First-principles data

Within PET-OMat-S (machine-learned potential), HgZnS2 (P3m1) is found to have an atomic volume of 23 Å³ per atom.